DFT results

3C-SiC in F-43m, Te substitutional on C, 1×10²⁰ cm⁻³ of defects in the +2 charge state, neglecting phonon-carrier scattering | HSE06 (partly with r²SCAN force constants) + T-matrix and Boltzmann transport (remark: the same calculation in r2SCAN missed its lab check on dopants that give free carriers; the defect's scattering is probably a little low; may not be converged in the phonon mesh) | κL (300 K, defect IFC perturbation only): 326 W/(m K)